Calculated properties

* orthorhombic PtPd₅GeSi₂ (Amm2, #38): r²SCAN+SOC density of states within about 0.2 eV of the Fermi level 0.199 states/eV per atom
* trigonal YZr₃C₂S₂ (P3m1, #156), (11-20) surface, 5.2 Å film: HSE06 density of states within about 0.2 eV of the Fermi level 0.437 states/eV per atom
* MgHfZrZn (P4mm), (110) surface, 10.9 Å film: r²SCAN+SOC density of states within about 0.2 eV of the Fermi level 0.865 states/eV per atom
* monoclinic AuNbS₃ (P2₁/m, #11): LDA density of states within about 0.2 eV of the Fermi level 0.089 states/eV per atom
* orthorhombic Hf₅C₄N (Immm, #71), (010) surface, 6.9 Å film: optPBE-vdW density of states within about 0.2 eV of the Fermi level 0.171 states/eV per atom
* tetragonal CaIr₂In₇ (I4/mmm, #139), (100) surface, 6.8 Å film: r2SCAN (remark: doubtful) density of states within about 0.2 eV of the Fermi level 0.617 states/eV per atom
* tetragonal Ti₂CoPd (P4/mmm, #123), (110) surface, 5.9 Å film: r²SCAN+rVV10 (remark: doubtful) density of states within about 0.2 eV of the Fermi level 0.807 states/eV per atom, spin polarisation near the Fermi level 12.75 %, largest spin moment on one atom 1.409 μB
* tetragonal SrCuIn₃ (I4mm, #107): optPBE-vdW density of states within about 0.2 eV of the Fermi level 0.389 states/eV per atom
* tetragonal LaRhGeO (P4/nmm, #129): HSE06 density of states within about 0.2 eV of the Fermi level 0.172 states/eV per atom
* orthorhombic CrCoP (Pnma, #62), (001) surface, 13.1 Å film: PBEsol density of states within about 0.2 eV of the Fermi level 0.924 states/eV per atom, spin polarisation near the Fermi level 21.10 %, largest spin moment on one atom 2.597 μB
* CuAl8, (100) film, about 8 Å thick ({110} on the underlying cubic axes), with Ga for the outermost Al: r2SCAN (remark: doubtful) density of states within about 0.2 eV of the Fermi level 0.315 states/eV per atom
* monoclinic Ta₃Nb₈ (C2/m, #12), (001) surface, 12.4 Å film: HSE06 density of states within about 0.2 eV of the Fermi level 1.014 states/eV per atom
* TaPt2 (Pnma), (001) surface, 8.5 Å film: HSE06 density of states within about 0.2 eV of the Fermi level 0.307 states/eV per atom
* TiPdZn2 (F-43m), (110) surface, 8.6 Å film: optB88-vdW density of states within about 0.2 eV of the Fermi level 0.681 states/eV per atom
* TaIrCo (P63/mmc), (10-10) surface, 14.6 Å film: PBEsol density of states within about 0.2 eV of the Fermi level 0.751 states/eV per atom
* AlB2-type BaGa2 (P6/mmm), (11-20) surface, 8.7 Å film: HSE06 (remark: doubtful) density of states within about 0.2 eV of the Fermi level 0.484 states/eV per atom